We ran rev-vdW-DF2 on the band of the bend of OH bonded to Si (mixed with the antisymmetric Si-O stretch of O bonded to two Si; the higher in wavenumber of 2 such; one mode per cell) at the reacting site after the step O-SiMe3* + SiH(NMe2)3 → O-SiH(NMe2)2* + SiMe3(NMe2) (earlier: SiMe3(NMe2) binds at O-H and loses NMe2 as HNMe2) on low-cristobalite SiO2(101) (single-silanol coverage: 4.9 nm⁻²) (lateral cell size 1.6 nm²) (remark: such values missed their lab check in r2SCAN+rVV10; the product may have lower forms) and found that its harmonic frequency is 1056 1/cm.